Simulation summary

| Compound | Symmetry | Theory | Result |
|---|---|---|---|
| Ga7GeNi2Y2 | #107 | r2SCAN meta-GGA | Y 4d contribution to N(EF) in states per eV per Y atom 0.39; Ni 3d contribution to N(EF) in states per eV per Ni atom 0.35; Ga 4s contribution to N(EF) in states per eV per Ga atom 0.052; Ga 4p contribution to N(EF) in states per eV per Ga atom 0.19; Ge 4s contribution to N(EF) in states per eV per Ge atom 0.088; Ge 4p contribution to N(EF) in states per eV per Ge atom 0.28 |
| AgAuF6K2 | #139 | HSE06 hybrid DFT | calculated minimum vertical gap between the valence and conduction bands 1.10 eV; calculated band gap in the presence of spin-orbit coupling 1.01 eV; calculated lowest direct bandgap including spin-orbit interaction 1.15 eV |
| RbNpV2O8 | C2/m | r2SCAN meta-GGA | electron effective mass 1.90 m_e |
| O8PW2 | #19 | r2SCAN+U | total magnetic moment per atom 0.1 μB per atom |
| Br5Cs6Hg | #12 | HSE06 hybrid DFT | calculated minimum vertical gap between the valence and conduction bands 0.66 eV; calculated band gap in the presence of spin-orbit coupling 0.71 eV |
| AsMgNTh | #166 | r2SCAN meta-GGA | As 4p orbital occupancy per atom 4.6; arsenic 4p band centre (filled states only, valence band top at zero) -1.81 eV; N 2p orbital occupancy per atom 3.9; nitrogen 2p band centre (filled states only, valence band top at zero) -1.97 eV |
| MgRuO4 | P21/c | HSE06 hybrid DFT | calculated minimum vertical gap between the valence and conduction bands 1.19 eV |
| AgAuIn | #129 | r2SCAN meta-GGA | CIELAB lightness L* 87; CIELAB a* 3; b* coordinate in CIELAB colour space 3; chroma (C*ab) 4 |
| La2NiSn3 | #8 | r2SCAN meta-GGA | optical reflectivity R at 450 nm 48 %; optical reflectivity R at 550 nm 52 %; optical reflectivity R at 633 nm 55 %; optical reflectivity R at 650 nm 55 % |
| Rb3Sc2PuSe6 | C2/m | r2SCAN+rVV10 shifted to the HSE06 gap | refractive index at 589 nm nearly normal to the ab plane 2.21; refractive index at 589 nm in a direction 3° from the a axis 2.43; real part of the refractive index for E ∥ b at 589 nm 2.44 |
| Ag2BaMnS4 | #23 | r2SCAN meta-GGA | shortest Mn–S distance 2.26 Å; shortest Ag–S distance 2.48 Å; shortest Ba–S distance 3.25 Å |
| Ga2Sr3 | #139 | r2SCAN+rVV10 | ωp 2.64 eV; root-mean-square Fermi velocity 4.91 ×10⁵ m/s; resistivity–mean free path product (ρλ) 39.2 ×10⁻¹⁶ Ω m²; lowest plasma frequency ωp 2.10 eV; largest principal value of ωp 2.87 eV; ρλ along the most favorable axis 32.7 ×10⁻¹⁶ Ω m² |